Computed values

crystal & theory & remark & reaction energy for separately adsorbed reactants and products [eV] \\
\hline
bond scission of adsorbed AlH$_{3}$Cl that gives AlH$_{3}$* and Cl* on molybdenum (110) & rev-vdW-DF2 & this method puts whole depositions too far uphill; a bond is so stretched that an adsorbate may be little more than its pieces & -0.50 \\
the reaction CH2CHCHCHO* + O* → CH2CHCHCO* + OH* on Ru(0001) & RPBE//rev-vdW-DF2 & not checked against measurements & 0.36 \\